First-principles data

Compound  System  Method  Ga(central)–Sb(leaving) bond length [Å]
aqueous Ga(OH)2(H2O)-SbH2  before any attack on the bond shown by the dash  B3LYP-D4/C-PCM  2.626
the intermediate in the aqueous cleavage of the Ga-Sb bond of Ga(OH)2(H2O)-SbH2 (a cluster model of GaSb) by water  3 further explicit waters, in pure water, hydrolysis; at this point: with the bond whole and no new group other than water on the metal  B3LYP-D4/C-PCM  2.710